Calculated properties

| formula | symmetry | system | functional | remark | phonon thermal conductivity at room temperature and a defect density of 1 × 10²¹ cm⁻³ [W/(m K)] |
|---|---|---|---|---|---|
| 3C-SiC | F4̄3m | arsenic interstitial defect, charge state +1, 2 unpaired electrons, free-carrier scattering neglected | HSE06 (partly with r2SCAN force constants) + T-matrix and Boltzmann transport | the same calculation in r2SCAN missed its lab check on dopants that give free carriers; the defect's scattering is probably a little low; leaves out scattering by the defect's spin or reorientation; may not be converged in the phonon mesh; rough, as it's largely extrapolated to long waves; rough, as a distortion around the defect is nearly unstable | 47.1 |